Computed values

w-CoO(0001) with a bridging OH density of 5.7 × 10¹⁴ cm⁻² (Co native oxide model), tetrakis(dimethylamido)hafnium adsorbed on a full inhibitor layer of (dimethylamino)trimethylsilane (bound by SiMe3(NMe2) + H* → SiC3H9* + C2H7N; 2.8 per nm²), cell footprint 1.40 nm²; transition-state theory on HSE06-D3(BJ)//r2SCAN+rVV10 (remark: not checked against measurements; with estimated vibrations); log10 of the rate constant for non-dissociative desorption in s⁻¹ at 150 °C 12.8
Si0.5Ge0.5(100)-(2×1), with one H on each dimer atom, SiCl4 adsorbed, 1.22 nm² cell; transition-state theory on HSE06-D3(BJ)//r2SCAN+rVV10 (remark: not checked against measurements; one random arrangement of the alloy); log10 of the rate constant for non-dissociative desorption in s⁻¹ at 150 °C 11.2; log10 of the rate constant for non-dissociative desorption in s⁻¹ at 250 °C 12.0; log10 of the rate constant for non-dissociative desorption in s⁻¹ at 350 °C 12.6; log10 of the rate constant for non-dissociative desorption in s⁻¹ at 450 °C 13.0
methylated amorphous SiO2 (a model of SiOCH), with 2.8 Si-CH3 and 1.4 OH per nm², tricarbonyl(trimethylenemethane)ruthenium adsorbed on a full inhibitor layer of 1,3-diisopropylimidazol-2-ylidene (bound by IiPr + H* → C9H17N2*; 0.7 per nm²), 1.45 nm² cell; transition-state theory on rev-vdW-DF2//r2SCAN+rVV10 (remark: not checked against measurements; one patch of a glass that a learned potential made; the slab may have a lower form; with estimated vibrations); log10 of the rate constant for non-dissociative desorption in s⁻¹ at 150 °C 12.8
Ge(100)-(2×1), with one H on each dimer atom, tricarbonyl(trimethylenemethane)ruthenium adsorbed, 1.28 nm² cell; transition-state theory on optB88-vdW//r2SCAN+rVV10 (remark: not checked against measurements); log10 of the rate constant for non-dissociative desorption in s⁻¹ at 150 °C 11.9; log10 of the rate constant for non-dissociative desorption in s⁻¹ at 250 °C 12.9
amorphous HfO<sub>2</sub> surface bearing 6.7 OH groups per nm², tetrakis(dimethylamido)hafnium adsorbed on a full inhibitor layer of p-toluidine (bound by toluidine + OH* → C7H8N* + H2O; 4.2 per nm²), cell footprint 1.19 nm²; transition-state theory on ωB97M-V//r2SCAN+rVV10 (remark: not checked against measurements; one patch of a glass that a learned potential made; with estimated vibrations); log10 of the rate constant for non-dissociative desorption in s⁻¹ at 150 °C 11.3; log10 of the rate constant for non-dissociative desorption in s⁻¹ at 250 °C 12.8
bare Cu(111), HfCl4 adsorbed on a full inhibitor layer of 1,3-diisopropylimidazol-2-ylidene (bound by IiPr → IiPr*; 1.3 per nm²), 1.48 nm² cell; transition-state theory on rev-vdW-DF2//r2SCAN+rVV10 (remark: not checked against measurements; it binds more strongly between the inhibitors; rates may be too high at low temperature; with estimated vibrations); log10 of the rate constant for non-dissociative desorption in s⁻¹ at 150 °C 12.3
bare Mo(110), Mo(CO)6 adsorbed on a full inhibitor layer of iodoethane (bound by EtI → C2H5* + I*; 2.6 per nm²), 1.54 nm² cell; transition-state theory on optB88-vdW//r2SCAN+rVV10 (remark: not checked against measurements; it binds more strongly between the inhibitors; the inhibitors move aside, over an unknown barrier; with estimated vibrations); log10 of the rate constant for non-dissociative desorption in s⁻¹ at 150 °C 11.7
bare TiN(100) slab, H2 adsorbed on a full inhibitor layer of 1,2,4-triazole (bound by triazole → C2H2N3* + ½ H2; 5.6 per nm²), cell footprint 1.78 nm²; transition-state theory on r2SCAN+rVV10 (remark: this method missed its lab check on layers' densities and losses); log10 of the rate constant for non-dissociative desorption in s⁻¹ at 350 °C 13.0; log10 of the rate constant for non-dissociative desorption in s⁻¹ at 450 °C 12.9
β-Si<sub>3</sub>N<sub>4</sub>(0001) covered with Cl (6.0 nm⁻²) and NH (6.0 nm⁻²), RuO4 adsorbed, cell footprint 1.50 nm²; transition-state theory on optB88-vdW//r2SCAN+rVV10 (remark: not checked against measurements); log10 of the rate constant for non-dissociative desorption in s⁻¹ at 150 °C 12.5; log10 of the rate constant for non-dissociative desorption in s⁻¹ at 250 °C 13.0
AlN(0001), with NH2 on three in four of the top Al atoms and NH3 on the rest, carrying the product of N-H* + Ru(acac)3 → N-Ru(acac)2* + Hacac, H2 adsorbed, cell footprint 1.00 nm²; transition-state theory on optB88-vdW//r2SCAN+rVV10 (remark: not checked against measurements; the polar slab has an unscreened field; the precursor's own reaction is doubtful); log10 of the rate constant for non-dissociative desorption in s⁻¹ at 150 °C 12.9; log10 of the rate constant for non-dissociative desorption in s⁻¹ at 250 °C 13.0; log10 of the rate constant for non-dissociative desorption in s⁻¹ at 350 °C 13.1; log10 of the rate constant for non-dissociative desorption in s⁻¹ at 450 °C 13.1
clean W(110) surface, tricarbonyl(trimethylenemethane)ruthenium adsorbed on a full inhibitor layer of butanal (bound by butanal → C4H7O* + ½ H2; 4.0 per nm²), less one molecule per cell,, cell footprint 1.48 nm²; transition-state theory on optB88-vdW//r2SCAN+rVV10 (remark: not checked against measurements; it binds more strongly between the inhibitors; with estimated vibrations); log10 of the rate constant for non-dissociative desorption in s⁻¹ at 150 °C 5.5; log10 of the rate constant for non-dissociative desorption in s⁻¹ at 250 °C 8.3; log10 of the rate constant for non-dissociative desorption in s⁻¹ at 350 °C 10.2
clean Ru(0001) surface, (2,4-dimethylpentadienyl)(ethylcyclopentadienyl)ruthenium adsorbed on a full inhibitor layer of ethanol (bound by EtOH → C2H5O* + ½ H2; 5.7 per nm²), less one molecule per cell,, cell footprint 1.57 nm²; transition-state theory on optB88-vdW//r2SCAN+rVV10 (remark: not checked against measurements; with estimated vibrations); log10 of the rate constant for non-dissociative desorption in s⁻¹ at 150 °C 10.9; log10 of the rate constant for non-dissociative desorption in s⁻¹ at 250 °C 12.5
OH-terminated a-MoO<sub>3</sub> (4.1 OH/nm²) as a model for molybdenum native oxide, H2 adsorbed on a full inhibitor layer of acetic acid (bound by AcOH + OH* → C2H3O2* + H2O; 4.1 per nm²), cell footprint 1.46 nm²; transition-state theory on ωB97M-V//r2SCAN+rVV10 (remark: r2SCAN+rVV10 missed its lab check on layers' densities and losses; one patch of a glass that a learned potential made; the reference surface relaxed to a lower form); log10 of the rate constant for non-dissociative desorption in s⁻¹ at 150 °C 12.9; log10 of the rate constant for non-dissociative desorption in s⁻¹ at 250 °C 12.9; log10 of the rate constant for non-dissociative desorption in s⁻¹ at 350 °C 12.8; log10 of the rate constant for non-dissociative desorption in s⁻¹ at 450 °C 12.8
amorphous Al<sub>2</sub>O<sub>3</sub> surface bearing 7.2 OH groups per nm², MoF6 adsorbed on a full inhibitor layer of ethanol (bound by EtOH + OH* → C2H5O* + H2O; 5.4 per nm²), cell footprint 1.11 nm²; transition-state theory on optB88-vdW//r2SCAN+rVV10 (remark: not checked against measurements; one patch of a glass that a learned potential made; the adsorbed precursor has a lower state, perhaps behind a barrier; the slab has a lower form; with estimated vibrations); log10 of the rate constant for non-dissociative desorption in s⁻¹ at 250 °C 13.0
clean C54-TiSi<sub>2</sub>(001), tetrakis(dimethylamido)hafnium adsorbed on a full inhibitor layer of 3-hexyne (bound by hexyne → C6H9* + H*; 2.6 per nm²), less one molecule per cell,, cell footprint 1.57 nm²; transition-state theory on r2SCAN+rVV10 (remark: not checked against measurements; the slab has a lower form; with estimated vibrations); log10 of the rate constant for non-dissociative desorption in s⁻¹ at 150 °C 0.5; log10 of the rate constant for non-dissociative desorption in s⁻¹ at 250 °C 5.1; log10 of the rate constant for non-dissociative desorption in s⁻¹ at 350 °C 8.1
NH<sub>2</sub>/H-terminated Si(100)-(2×1) (one of each per dimer, all NH<sub>2</sub> on the same side of the dimer row), tetrakis(dimethylamido)hafnium adsorbed on a full inhibitor layer of butanethiol (bound by BuSH + NH2* → C4H9S* + NH3; 3.4 per nm²), cell footprint 1.18 nm²; transition-state theory on optB88-vdW//r2SCAN+rVV10 (remark: not checked against measurements; with estimated vibrations); log10 of the rate constant for non-dissociative desorption in s⁻¹ at 150 °C 9.4; log10 of the rate constant for non-dissociative desorption in s⁻¹ at 250 °C 11.3; log10 of the rate constant for non-dissociative desorption in s⁻¹ at 350 °C 12.5
hydroxylated (0001) face of hexagonal wurtzite ZnO with OH in bridging positions at 5.6 groups per nm², HfCl4 adsorbed on a full inhibitor layer of (dimethylamino)trimethylsilane (bound by SiMe3(NMe2) + H* → SiC3H9* + C2H7N; 2.8 per nm²), cell footprint 1.44 nm²; transition-state theory on HSE06-D3(BJ)//r2SCAN+rVV10 (remark: not checked against measurements; it binds more strongly between the inhibitors; rates may be too high at low temperature; the polar slab has an unscreened field; with estimated vibrations); log10 of the rate constant for non-dissociative desorption in s⁻¹ at 150 °C 12.7
Cu2O(100) with 5.6 bridging OH per nm² (a model of copper's native oxide), carrying the product of O-H* + RuCpEt(CO)2 → O-RuEt(CO)2* + CpH, H2 adsorbed, cell footprint 1.43 nm²; transition-state theory on optB88-vdW//r2SCAN+rVV10 (remark: not checked against measurements; the precursor's own reaction is doubtful); log10 of the rate constant for non-dissociative desorption in s⁻¹ at 150 °C 12.8; log10 of the rate constant for non-dissociative desorption in s⁻¹ at 250 °C 12.8; log10 of the rate constant for non-dissociative desorption in s⁻¹ at 350 °C 12.8; log10 of the rate constant for non-dissociative desorption in s⁻¹ at 450 °C 12.7
clean Co(0001) surface, H2 adsorbed on a full inhibitor layer of 3-hexyne (bound by hexyne → C6H9* + ½ H2; 3.4 per nm²), cell footprint 1.47 nm²; transition-state theory on optB88-vdW//r2SCAN+rVV10 (remark: r2SCAN+rVV10 missed its lab check on layers' densities and losses); log10 of the rate constant for non-dissociative desorption in s⁻¹ at 150 °C 12.1; log10 of the rate constant for non-dissociative desorption in s⁻¹ at 250 °C 12.0; log10 of the rate constant for non-dissociative desorption in s⁻¹ at 350 °C 12.0; log10 of the rate constant for non-dissociative desorption in s⁻¹ at 450 °C 12.0